First-principles data

- Sc$_4$In (I4/m, No. 87): r2SCAN DOS(E$_F$) 0.75 per eV per atom
- Y$_2$NiRhO$_6$ (P2$_1$/c, No. 14): r²SCAN+U DOS(E$_F$) 0.14 per eV per atom
- SrRuZn$_2$Ga (P4/mmm, No. 123): r2SCAN DOS(E$_F$) 0.32 per eV per atom
- Mg$_3$W$_2$Al$_{18}$ (Fd$\bar{3}$m, No. 227): r2SCAN DOS(E$_F$) 0.24 per eV per atom
- IrSi$_2$ (Fm$\bar{3}$m, No. 225): r2SCAN DOS(E$_F$) 0.31 per eV per atom
- V12Ge3Sb (Pmmm): r2SCAN DOS(E$_F$) 1.20 per eV per atom
- Mg$_2$Ni$_2$RuZn$_5$ (P4/mbm, No. 127): r2SCAN DOS(E$_F$) 0.29 per eV per atom
- CoNi4Pd3 (I4/mmm): r2SCAN DOS(E$_F$) 1.01 per eV per atom
- IrPd$_3$Pt$_{12}$ (P4/mmm, No. 123): r2SCAN DOS(E$_F$) 1.81 per eV per atom
- Mn$_2$ZrNbO$_8$ (Cmmm, No. 65): r²SCAN+U DOS(E$_F$) 0.15 per eV per atom
- ScHfPd$_2$ (P4/mmm, No. 123): r2SCAN DOS(E$_F$) 0.79 per eV per atom
- Ca$_3$Pt$_2$In$_2$ (Pbcm, No. 57): r2SCAN DOS(E$_F$) 0.33 per eV per atom
- RhIrSb$_6$ (C2/m, No. 12): r²SCAN+rVV10 DOS(E$_F$) 0.001 per eV per atom
- Sc4Mg3 (I4/mmm): r2SCAN DOS(E$_F$) 0.53 per eV per atom
- Zr$_5$CuGe$_3$ (P6$_3$/mcm, No. 193): r2SCAN DOS(E$_F$) 0.67 per eV per atom
- Y$_4$SnSb$_2$Se (P2/m, No. 10): r²SCAN+rVV10 DOS(E$_F$) 0.15 per eV per atom
- Mo3Al8 (C2/m): r2SCAN DOS(E$_F$) 0.037 per eV per atom
- AgSnSi$_2$Te$_6$ (C2/c, No. 15): r²SCAN+rVV10 DOS(E$_F$) 0.43 per eV per atom
- VFeRuIr (Pmmm, No. 47): r2SCAN DOS(E$_F$) 0.65 per eV per atom
- RhZn$_2$Ga (P6$_3$/mmc, No. 194): r2SCAN DOS(E$_F$) 0.44 per eV per atom
- ScGeTe4 (Cmc21): r²SCAN+rVV10 DOS(E$_F$) 0.29 per eV per atom
- La2RuN3 (Immm): r2SCAN DOS(E$_F$) 0.029 per eV per atom
- ZrCrFe (Amm2): r2SCAN DOS(E$_F$) 0.85 per eV per atom
- Zr$_5$InSn$_3$ (P6$_3$/mcm, No. 193): r2SCAN DOS(E$_F$) 0.61 per eV per atom
- NbMnPd$_6$ (P4/mmm, No. 123): r2SCAN DOS(E$_F$) 0.25 per eV per atom
- Ta3Au4 (I4/mmm): r2SCAN DOS(E$_F$) 0.70 per eV per atom
- CaMg$_4$Pd (Pmma, No. 51): r2SCAN DOS(E$_F$) 0.48 per eV per atom
- Zr$_4$Cu$_3$ (I4/mmm, No. 139): r2SCAN DOS(E$_F$) 0.65 per eV per atom
- Sc$_4$Ti$_2$N$_3$S$_3$ (C2/c, No. 15): r2SCAN DOS(E$_F$) 0.28 per eV per atom
- MnFe$_3$ (I4/mmm, No. 139): r2SCAN DOS(E$_F$) 0.43 per eV per atom
- Gd$_4$RuCd (F$\bar{4}$3m, No. 216): r2SCAN DOS(E$_F$) 0.71 per eV per atom
- La4PdCu (P4/mcc): r2SCAN DOS(E$_F$) 0.88 per eV per atom